{"compound": "amorphous HfO2 with 6.7 OH/nm²", "system": "reaction [C6H5N]H* + ZnEt2 → [C6H5N]ZnEt* + C2H6 (ZnEt2 = diethylzinc) at a full inhibitor layer of aniline (bound by aniline + OH* → C6H6N* + H2O; 4.2 per nm²), 1.19 nm² cell, gas at 10 Pa", "method": "transition-state theory on r2SCAN+rVV10", "remark": "not checked against measurements; one patch of a glass that a learned potential made; with estimated vibrations", "log10(ν / s⁻¹) of the reaction out of the adsorbed state at 250 °C": 11.1, "log10(k/s⁻¹) from the adsorbed state at 250 °C": -4.1}
{"compound": "pristine Cu(111)", "system": "reaction HfCp(NMe2)3 → Hf(C5H5)(NMe2)2* + NMe2* (HfCp(NMe2)3 = (cyclopentadienyl)tris(dimethylamido)hafnium) at a full inhibitor layer of butyltrihydroxysilane (bound by Si(nBu)(OH)3 → SiC4H11O3* + ½ H2; 5.4 per nm²), 1.48 nm² cell, gas at 10 Pa", "method": "transition-state theory on rev-vdW-DF2//r2SCAN+rVV10", "remark": "not checked against measurements; a surface atom is drawn up, over an unknown barrier; from a constrained structure, not a true saddle; its electronic state is in doubt; the reference layer relaxed to a lower form; with estimated vibrations", "Arrhenius activation energy at 250 °C, relative to the adsorbed state [eV]": 3.40, "log10(k/s⁻¹) from the adsorbed state at 250 °C": -23.0, "log10 of the reaction probability per impingement at T = 250 °C": -38.6}
{"compound": "amorphous SiO2 with 4.1 OH/nm²", "system": "reaction O-H* + SiH2I2 → O-SiH2I* + HI at a full inhibitor layer of (dimethylamino)trimethylsilane (bound by SiMe3(NMe2) + H* → SiC3H9* + C2H7N; 2.8 per nm²), less one molecule per cell,, 1.45 nm² cell, gas at 10 Pa", "method": "transition-state theory on optB88-vdW//r2SCAN+rVV10", "remark": "not checked against measurements; from a constrained structure, not a true saddle; one patch of a glass that a learned potential made; the slab has a lower form; with estimated vibrations", "Arrhenius activation energy at 400 °C, relative to the adsorbed state [eV]": 0.90, "log10(k/s⁻¹) from the adsorbed state at 400 °C": 5.3, "log10 kr (reverse reaction, kr in s⁻¹) at 400 °C": 4.8, "log10 of the reaction probability per impingement at T = 400 °C": -7.6}
{"compound": "bare Ru(10-10)", "system": "reaction [C6H5N]H* + Ru(EtCp)2 → [C6H5N]Ru(EtCp)* + EtCpH (Ru(EtCp)2 = bis(ethylcyclopentadienyl)ruthenium) at a full inhibitor layer of aniline (bound by aniline → C6H6N* + ½ H2; 3.3 per nm²), 0.92 nm² cell", "method": "optB88-vdW//r2SCAN+rVV10", "remark": "not checked against measurements; a spectator ligand has slipped on or left its metal; its electronic state is in doubt; r2SCAN+rVV10's magnetism here may be an artefact", "reaction energy with the products still adsorbed, referenced to the separated reactants [eV]": 1.94}
{"compound": "clean TiN(100) surface", "system": "tris(methylcyclopentadienyl)yttrium adsorbed on a full inhibitor layer of butanethiol (bound by BuSH → C4H9S* + ½ H2; 5.6 per nm²), less one molecule per cell,, 1.78 nm² cell, gas at 10 Pa", "method": "transition-state theory on rev-vdW-DF2//r2SCAN+rVV10", "remark": "not checked against measurements; its electronic state is in doubt; the reference layer relaxed to a lower form; with estimated vibrations", "log₁₀ of the equilibrium fractional surface coverage of the undissociated molecule at 250 °C, reactions excluded": -9.7}
{"compound": "amorphous MoO3 with 4.1 OH per nm² (a model of molybdenum's native oxide), carrying the product of O-H* + Ru(dmpd)2 → O-Ru(dmpd)* + Hdmpd", "system": "reaction Ru(dmpd)* + H2 → RuH(dmpd)* + H* (with that H on an atom that held the fragment), 1.46 nm² cell, gas at 10 Pa", "method": "transition-state theory on HSE06-D3(BJ)//r2SCAN+rVV10", "remark": "not checked against measurements; from a constrained structure, not a true saddle; one patch of a glass that a learned potential made; the precursor's own reaction is doubtful; the product can fall back, so it assumes a further step that takes 1 s; with estimated vibrations", "log₁₀ of the net reaction rate per surface site (s⁻¹) at 150 °C, side reactions ignored": -7.6, "log₁₀ of the net reaction rate per surface site (s⁻¹) at 250 °C, side reactions ignored": -5.6, "log₁₀ of the net reaction rate per surface site (s⁻¹) at 350 °C, side reactions ignored": -4.5, "log₁₀ of the net reaction rate per surface site (s⁻¹) at 450 °C, side reactions ignored": -5.2}
{"compound": "pristine W(110)", "system": "reaction SiH3(NSi2H6) → SiH3* + NSi2H6* at a full inhibitor layer of butanethiol (bound by BuSH → C4H9S* + ½ H2; 6.1 per nm²), less one molecule per cell,, 1.48 nm² cell, gas at 10 Pa", "method": "transition-state theory on rev-vdW-DF2//r2SCAN+rVV10", "remark": "not checked against measurements; from a constrained structure, not a true saddle; its electronic state is in doubt; other bonds change too; the inhibitors move aside, over an unknown barrier; the reference layer relaxed to a lower form; the top may be a constrained point on the way into the layer; with estimated vibrations", "log10(k/s⁻¹) from the adsorbed state at 250 °C": 3.1}